Calculated properties

wurtzite gallium mononitride (P6_3mc, hexagonal), calcium–indium complex (Ca_Ga–In_Ga), charge +1, spin 1, about Cs symmetry, nucleus: Ga with 4 N at 1.93 to 1.95 Å, 4.67 Å from the atom with the most spin, mean of 2 alike by PBEsol on HSE06 geometries (remark: the sign means little, as η is near 1) → nuclear quadrupole coupling constant (NQCC) of gallium-69 2.59 MHz